Calculated properties

Within PBEsol on HSE06 geometries, Si on C's site next to Ti on Si's site in 4H-SiC [P63mc] (4H polytype, charge +1, spin 1/2, on the quasi-cubic site of C and the quasi-cubic site of Si, about C3v symmetry, nucleus: Si with 4 C at 1.84 to 1.98 Å and 1 Ti at 2.57 Å, 4.62 Å from the atom with the most spin, mean of 3 alike) is found to have a net spin within the atom's Voronoi cell of 0.015 electrons.

Within r2SCAN on HSE06 geometries, C on Ge's site next to N on Ge's site in diamond-cubic Ge [Fd-3m] (at the measured lattice, charge -2, spin 1/2, about C1 symmetry, nucleus: Ge with 4 Ge at 2.46 to 2.52 Å, 5.59 Å from the atom with the most spin) (remark: probably depends on the cell's size) is found to have a net spin within the atom's Voronoi cell of 0.029 electrons.

Sr at the Hf position in ferroelectric orthorhombic HfO2 (charge -1, spin 1/2, about C1 symmetry, nucleus: Hf with 7 O at 2.02 to 2.27 Å, 4.0 Å from the atom with the most spin) was studied in DD-PBE0 on HSE06 geometries (remark: this charge is never the stable one; the electron may be partly the host's own), where its net spin within the atom's Voronoi cell equals 0.009 electrons.

A Cu interstitial in Si (charge 0, spin 1/2, about Td symmetry, nucleus: Si with 4 Si at 2.36 Å, 7.09 Å from the atom with the most spin, mean of 4 alike) was studied in DD-PBE0 on HSE06 geometries (remark: probably depends on the cell's size), where its net spin within the atom's Voronoi cell equals 0.002 electrons.

Within HSE06 hybrid DFT, C at the O position neighboring Ca at the Zr position in monoclinic ZrO2 (charge -1, spin 1/2, on the O site with 3 Zr at a mean 2.09 Å, about C1 symmetry, nucleus: Zr with 6 O at 2.05 to 2.31 Å and 1 C at 2.25 Å, 2.25 Å from the atom with the most spin) is found to have a net spin within the atom's Voronoi cell of 0.018 electrons, a local s-channel spin population (PAW-sphere projection) of -0.001 electrons, a d-orbital spin population in the atom's PAW sphere of 0.008 electrons and a f-orbital spin population in the atom's PAW sphere of 0.001 electrons.

Within HSE06 hybrid DFT, an As-on-Ga antisite neighboring a Ga-on-As antisite in GaAs (charge +1, spin 1/2, about Cs symmetry, nucleus: As with 4 Ga at 2.45 to 2.46 Å, 3.97 Å from the atom with the most spin, mean of 2 alike) (remark: probably depends on the cell's size; sensitive to the k-mesh) is found to have a net spin within the atom's Voronoi cell of 0.020 electrons, an integrated p spin density inside the atomic PAW sphere of 0.011 electrons and a d-orbital spin population in the atom's PAW sphere of 0.001 electrons.

Within r2SCAN on HSE06 geometries, Ta at the Hf position neighboring a H interstitial in ordered Hf0.5Zr0.5O2 [Pc] (polar orthorhombic phase, Hf and Zr in alternate (001) planes, charge -1, spin 1/2, about C1 symmetry, nucleus: Zr with 7 O at 2.03 to 2.27 Å, 3.42 Å from the atom with the most spin) is found to have a net spin within the atom's Voronoi cell of 0.014 electrons.

Within r2SCAN on HSE06 geometries, Sb on Hf's site in HfSiO4 [I41/amd] (charge 0, spin 1/2, about D2d symmetry, nucleus: O with 1 Si at 1.62 Å and 2 Hf at 2.11 to 2.27 Å, 4.54 Å from the atom with the most spin, mean of 4 alike) (remark: this charge is never the stable one) is found to have a net spin within the atom's Voronoi cell of 0.011 electrons.

Be on Ga's site next to interstitial F in wurtzite GaN [P63mc] (charge -1, spin 1/2, about Cs symmetry, nucleus: F with 1 Be at 1.54 Å, part of the defect, 2.05 Å from the atom with the most spin) was studied in HSE06 hybrid DFT, where its net spin within the atom's Voronoi cell equals 0.102 electrons, its local s-channel spin population (PAW-sphere projection) equals 0.006 electrons and its integrated p spin density inside the atomic PAW sphere equals 0.092 electrons.

S at the Si position in zinc-blende Si0.5Ge0.5 (an ordered alloy, charge +1, spin 1/2, about Td symmetry, nucleus: Si with 4 Ge at 2.39 to 2.41 Å, 2.39 Å from the atom with the most spin, mean of 12 alike) was studied in PBEsol on HSE06 geometries, where its net spin within the atom's Voronoi cell equals 0.011 electrons.

Ag at the Sn position in cassiterite (SnO2) (charge 0, spin 1/2, about C2h symmetry, nucleus: Sn with 6 O at 2.05 to 2.09 Å, 3.71 Å from the atom with the most spin, mean of 2 alike) was studied in r2SCAN on HSE06 geometries, where its net spin within the atom's Voronoi cell equals 0.000 electrons.

Si on Ga's site next to a vacancy of Ga in zinc-blende GaP [F-43m] (charge -1, spin 1/2, about C1 symmetry, nucleus: Ga with 4 P at 2.35 to 2.38 Å, 2.35 Å from the atom with the most spin) was studied in r2SCAN on HSE06 geometries, where its net spin within the atom's Voronoi cell equals 0.006 electrons.